Calculated properties

| Crystal | Symmetry | Case | Theory | Remark | Result |
|---|---|---|---|---|---|
| WSiGe | Cmmm | (010) surface, 15.9 Å film | DFT (LDA) | - | surface energy 2.2 J/m2 |
| In3Sc | - | film with its surfaces parallel to the (111) planes, about 13 Å thick, with Ga for the outermost In | DFT (PBEsol) | - | calculated band gap 0.0 eV |
| disilicon carbide (Si2C) | Fd-3m, No. 227 | - | DFT (PBE) | doubtful | density of states within about 0.4 eV of the Fermi level 0.292 states/eV per atom |
| AlCu3(010) surface | P2_1/m, No. 11 | 5.4 Å film | DFT (r2SCAN) | - | work function 4.2 eV |
| NbTaLi2O6 | R3, No. 146 | - | WC | - | energy of mixing from LiTaO3 and LiNbO3 in the R3c structure 1.322 meV/atom |
| GaIn2P2As(010) surface | Imm2, No. 44 | 8.3 Å film | DFT (PBE) | - | ionization energy 5.0 eV |
| rutile iridium dioxide(100) surface | - | 6.7 Å film | DFT (PBE) | - | density of states within about 0.2 eV of the Fermi level 0.784 states/eV per atom |
| Sr2H3I | P-3m1 | (11-20) surface, 4.2 Å film | DFT (r2SCAN) | - | ionization energy 4.8 eV |
| Mo2ZrN3(010) surface | Cmc2_1, No. 36 | 7.5 Å film | DFT (PBEsol) | - | surface energy 2.0 J/m2 |
| palladium monoselenide (PdSe) | P6_3/mmc, No. 194 | (11-20) slab, 5.7 Å film | BLYP | - | density of states within about 0.4 eV of the Fermi level 0.598 states/eV per atom |
| Ge2NI | Pmn2_1, No. 31 | isolated sheet, 1 layer | rev-vdW-DF2 | - | calculated band gap 0.9 eV |
| InScYN3(010) surface | Imm2, No. 44 | 7.0 Å film | optB88-vdW | doubtful: it includes the strain energy of another functional's geometry | surface energy 1.2 J/m2 |